Formula & Symmetry & System & Theory & Remark & Result \\
\hline
trigonal HfS2 & P-3m1 & 1T polytype, in shear on (0001) along [-1100], other stresses relaxed & r2SCAN+rVV10 & the indices depend on the axes' setting, which may be turned 180° about c from the usual one & strain perpendicular to the slip plane at a shear strain of 1.4% 0.0 %; strain perpendicular to the slip plane at a shear strain of 3.5% 0.3 %; strain perpendicular to the slip plane at a shear strain of 7% 1.1 %; strain perpendicular to the slip plane at a shear strain of 10.5% 2.3 %; strain perpendicular to the slip plane at a shear strain of 12.2% 3.1 %; strain perpendicular to the slip plane at a shear strain of 14% 3.9 % \\
cubic CuBe & Pm-3m & in shear on (110) along [1-11], other stresses relaxed & r2SCAN meta-GGA & the structure may change to another form before the highest stress & strain perpendicular to the slip plane at a shear strain of 20.1% 2.5 %; strain perpendicular to the slip plane at a shear strain of 21% 2.6 %; strain perpendicular to the slip plane at a shear strain of 24.5% 3.0 %; strain perpendicular to the slip plane at a shear strain of 26.2% 3.2 %; strain perpendicular to the slip plane at a shear strain of 28% 3.4 % \\